Simulation summary

DFT-HSE06 predicts that a La dopant on a Hf site next to a Sc dopant on a Hf site in monoclinic hafnium(IV) oxide [P2_1/c] has a metastable charge-state transition level (-2/-1) referenced to the VBM of 1.28 eV and a metastable charge-state transition level (-2/-1) under the CBM of 4.41 eV.